DFT results

Calculations on a C atom (bonded to 3 H and S) of intact adsorbed MeSH on adsorbate-free Ru(0001) (θ = 0.99 nm⁻²) with RPBE ΔSCF on r²SCAN+rVV10 geometries (remark: not checked against measurements; at best metastable, as a reacted form is lower) yield a core-level C 1s binding-energy shift (relative to C bonded to 3 H and S in gaseous MeSH, after adding the adsorbate-free surface's work function) of -1.74 eV. With r²SCAN ΔSCF on r²SCAN+rVV10 geometries, we obtain for a C atom (in C3H9NSi; bonded to 3 H and Si) of the adsorbed product of the step O-SiMe2(NMe2)* + H → O-SiMe(NMe2)* + CH4 (earlier: SiMe2(NMe2)2 binds at O-H and loses NMe2 as HNMe2) on α-cristobalite SiO$_2$(101) surface with 4.9 single silanol groups per nm² (θ = 0.61 nm⁻²) (remark: not checked against measurements; the product may have lower forms) a C 1s core-level shift with respect to C bound to 3 H and Si in gaseous bis(dimethylamino)dimethylsilane of 0.33 eV, a C 1s core-level shift in the initial-state approximation, referenced to C bonded to 3 H and Si in gaseous Me2Si(NMe2)2 of 1.03 eV and a screening contribution to ΔBE(C 1s) relative to C bonded to 3 H and Si in gaseous (CH3)2Si[N(CH3)2]2 of -0.70 eV. With r²SCAN ΔSCF on r²SCAN+rVV10 geometries, we obtain for a C atom (bonded to 3 H and N; one of 4 alike) of intact adsorbed SiMe2(NMe2)2 on amorphous HfO2 with 6.7 OH per nm² (coverage 0.84 per nm²) (remark: not checked against measurements; one small patch, and a learned potential made the glass) a C 1s core-level shift with respect to C bound to 3 H and N in gaseous bis(dimethylamino)dimethylsilane of -1.08 eV, a C 1s core-level shift in the initial-state approximation, referenced to C bonded to 3 H and N in gaseous Me2Si(NMe2)2 of 0.20 eV and a screening contribution to ΔBE(C 1s) relative to C bonded to 3 H and N in gaseous (CH3)2Si[N(CH3)2]2 of -1.28 eV.